DFT results

Within the bands' velocities (r2SCAN, with PBEsol's spin-orbit correction), ThPd5Ag2 (space group I4/mmm) is found to have a r2SCAN plasma frequency of 2.81 eV.
Zn3Ag2Sm (space group P6/mmm) was studied in r²SCAN, where its r2SCAN plasma frequency equals 5.44 eV, its 300 K resistivity of 8-nm-wide square nanowires calculated with the r²SCAN functional equals 29.9 uOhm cm, its phonon contribution to the resistivity at 77 K (Ziman formula, r2SCAN meta-GGA) equals 4.69 uOhm cm, its Drude relaxation time at 300 K equals 7.44 fs, its phonon-limited (1/ρ)(dρ/dT) at T = 300 K from r2SCAN equals 0.344 % per K and its resistivity ratio of the least conductive to the most conductive direction at the r2SCAN level equals 1.36.
Within r²SCAN, L21 GaNi2Sc is found to have a r2SCAN plasma frequency of 5.39 eV, a 300 K resistivity of 8-nm-wide square nanowires calculated with the r²SCAN functional of 26.4 uOhm cm, a phonon contribution to the resistivity at 77 K (Ziman formula, r2SCAN meta-GGA) of 3.79 uOhm cm, a Drude momentum relaxation time at T = 300 K calculated with r²SCAN of 8.5 fs, a phonon-limited (1/ρ)(dρ/dT) at T = 300 K from r2SCAN of 0.351 % per K and a resistivity ratio of the least conductive to the most conductive direction at the r2SCAN level of 1.00.
Within r²SCAN, Tb2Ni3Si5 (space group Ibam) is found to have a r2SCAN plasma frequency of 3.36 eV, a 300 K resistivity of 8-nm-wide square nanowires calculated with the r²SCAN functional of 37.1 uOhm cm, a phonon contribution to the resistivity at 77 K (Ziman formula, r2SCAN meta-GGA) of 2.63 uOhm cm, a Drude momentum relaxation time at T = 300 K calculated with r²SCAN of 19.1 fs, a phonon-limited (1/ρ)(dρ/dT) at T = 300 K from r2SCAN of 0.395 % per K and a resistivity ratio of the least conductive to the most conductive direction at the r2SCAN level of 1.87.
Sc6N5 (space group C2/m) was studied in r²SCAN, where its r2SCAN plasma frequency equals 3.03 eV, its 300 K resistivity of 8-nm-wide square nanowires calculated with the r²SCAN functional equals 44.3 uOhm cm, its phonon contribution to the resistivity at 77 K (Ziman formula, r2SCAN meta-GGA) equals 0.55 uOhm cm, its Drude momentum relaxation time at T = 300 K calculated with r²SCAN equals 27.8 fs, its phonon-limited (1/ρ)(dρ/dT) at T = 300 K from r2SCAN equals 0.520 % per K and its resistivity ratio of the least conductive to the most conductive direction at the r2SCAN level equals 1.30.
PtLi (space group P-6m2) was studied in the bands' velocities (r2SCAN, with PBEsol's spin-orbit correction), where its r2SCAN plasma frequency equals 6.41 eV.
Within r²SCAN, Tb2PbN (space group P63/mmc) is found to have a r2SCAN plasma frequency of 3.89 eV, a 300 K resistivity of 8-nm-wide square nanowires calculated with the r²SCAN functional of 34.0 uOhm cm, a phonon contribution to the resistivity at 77 K (Ziman formula, r2SCAN meta-GGA) of 4.70 uOhm cm, a Drude momentum relaxation time at T = 300 K calculated with r²SCAN of 12.1 fs, a phonon-limited (1/ρ)(dρ/dT) at T = 300 K from r2SCAN of 0.366 % per K and a resistivity ratio of the least conductive to the most conductive direction at the r2SCAN level of 6.03.
PbIn4Sr3 (space group Cmcm) was studied in r²SCAN, where its r2SCAN plasma frequency equals 1.76 eV, its 300 K resistivity of 8-nm-wide square nanowires calculated with the r²SCAN functional equals 88.6 uOhm cm, its phonon contribution to the resistivity at 77 K (Ziman formula, r2SCAN meta-GGA) equals 16.38 uOhm cm, its Drude momentum relaxation time at T = 300 K calculated with r²SCAN equals 21.0 fs, its phonon-limited (1/ρ)(dρ/dT) at T = 300 K from r2SCAN equals 0.342 % per K and its resistivity ratio of the least conductive to the most conductive direction at the r2SCAN level equals 3.20.
BiTb5Te5 (space group C2/m) was studied in r²SCAN, where its r2SCAN plasma frequency equals 3.38 eV, its 300 K resistivity of 8-nm-wide square nanowires calculated with the r²SCAN functional equals 47.8 uOhm cm, its phonon contribution to the resistivity at 77 K (Ziman formula, r2SCAN meta-GGA) equals 7.22 uOhm cm, its Drude momentum relaxation time at T = 300 K calculated with r²SCAN equals 12.2 fs, its phonon-limited (1/ρ)(dρ/dT) at T = 300 K from r2SCAN equals 0.345 % per K and its resistivity ratio of the least conductive to the most conductive direction at the r2SCAN level equals 1.40.
Rh6Sn3B2Bi2 (space group P-62m) was studied in the bands' velocities (r2SCAN, with PBEsol's spin-orbit correction), where its r2SCAN plasma frequency equals 2.50 eV.
Ga2Zr4S (space group C2/m) was studied in r²SCAN, where its r2SCAN plasma frequency equals 3.47 eV, its 300 K resistivity of 8-nm-wide square nanowires calculated with the r²SCAN functional equals 59.6 uOhm cm, its phonon contribution to the resistivity at 77 K (Ziman formula, r2SCAN meta-GGA) equals 7.39 uOhm cm, its Drude momentum relaxation time at T = 300 K calculated with r²SCAN equals 8.8 fs, its temperature coefficient of the phonon-limited resistivity at 300 K equals 0.363 % per K and its resistivity ratio of the least conductive to the most conductive direction at the r2SCAN level equals 1.32.
Within r²SCAN, Bi8Pd3Rh (space group P2/m) is found to have a r2SCAN plasma frequency of 4.61 eV, a 300 K resistivity of 8-nm-wide square nanowires calculated with the r²SCAN functional of 36.1 uOhm cm, a phonon contribution to the resistivity at 77 K (Ziman formula, r2SCAN meta-GGA) of 5.24 uOhm cm, a Drude momentum relaxation time at T = 300 K calculated with r²SCAN of 9.5 fs, a phonon-limited (1/ρ)(dρ/dT) at T = 300 K from r2SCAN of 0.343 % per K and a resistivity ratio of the least conductive to the most conductive direction at the r2SCAN level of 1.69.